Simulation summary

DD-RSH-CAM predicts that Na on Cd's site in Mg3CdTe4 (P-43m) (an ordered alloy) has a nearest-neighbour Na–Te distance, charge state +1 of 2.83 Å, an off-centre displacement of the Na atom at charge +1 of 0.75 Å, a nearest-neighbour Na–Te distance, charge state 0 of 2.93 Å, an off-centre displacement of the Na atom at charge 0 of 0.01 Å, a nearest-neighbour Na–Te distance, charge state -1 of 2.95 Å and an off-centre displacement of the Na atom at charge -1 of 0.03 Å.